formula & space group & case & functional & remark & density of states within about 0.4 eV of the Fermi level [states/eV per atom] \\
\hline
WMoAl10 & P312 & neutral Al vacancy (site 2 of 5), 36-atom cell & DFT-PBE & - & 0.288 \\
Ta2NbSi9C12 & P31m & - & revPBE & - & 0.280 \\
Nb$_{2}$CSn MAX phase & - & O-for-C substitution (O$_{\mathrm{C}}$), 25% O-doped & PBE+SOC & - & 0.514 \\
Ti$_{3}$Co$_{3}$Ge$_{2}$Si & P3 & - & DFT-r2SCAN & - & 0.672 \\
PdNiSi & P31m & - & DFT-PBE & - & 0.260 \\
ordered NiGe$_{0.25}$Si$_{0.75}$ & R3 & Sb-for-Ge substitution (Sb$_{\mathrm{Ge}}$), substituted fraction x = 1/4 & DFT-PBE & - & 0.412 \\
B1 zirconium mononitride & - & C-for-N substitution (C$_{\mathrm{N}}$), 12.5% C-doped & LAK & - & 0.303 \\
H-phase Ti$_{2}$AlC & - & Ge-for-Al substitution (Ge$_{\mathrm{Al}}$), 12.5% Ge-doped & DFT-PBEsol & - & 0.373 \\
NbMoS$_{4}$ & P$\bar{6}$m2 & neutral Nb on the Mo site (Nb$_{\mathrm{Mo}}$), simulation box of 24 atoms & DFT-PBE & doubtful & 0.486 \\
1T-lithium titanium disulfide & P$\bar{3}$m1 & As-for-S substitution (As$_{\mathrm{S}}$), 5.56% As-doped & DFT-PBEsol & - & 0.433 \\
Hf4C3N & Pm-3m & neutral N-on-C antisite, 32-atom cell & DFT-PBEsol & - & 0.189 \\
zirconium triselenide & P2$_{1}$/m & La-for-Zr substitution (La$_{\mathrm{Zr}}$), 25% La-doped & r²SCAN+D3(BJ) & - & 0.348 \\